r²SCAN-D4//ωB97X-D3(BJ) gives the capture of a free electron by vapor-phase SiCl2(OH)2 with dissociation to SiCl2(OH)⁻ + OH (remark: not checked against measurements) a thermochemical threshold Eth(0 K) of 3.08 eV.
ωB97M-V//ωB97X-D3(BJ) predicts that the gas-phase DEA channel TaCl4(NC4H8) + e⁻ → TaCl4 + NC4H8⁻ (ligand: pyrrolidino) (remark: not checked against measurements) has a thermochemical threshold Eth(0 K) of 2.75 eV.
CCSD(T)//ωB97X-D3(BJ) predicts that the gas-phase DEA channel NbO(OH) + e⁻ → NbO + OH⁻ (remark: not checked against measurements; some of this molecule's thresholds have a large triples correction) has a thermochemical threshold Eth(0 K) of 2.89 eV.
CCSD(T)//ωB97X-D3(BJ) gives the reaction GeBr2I2(g) + e⁻ → GeBr2I⁺(g) + I⁻(g) + e⁻ (remark: not checked against measurements) a thermochemical threshold Eth(0 K) of 7.28 eV.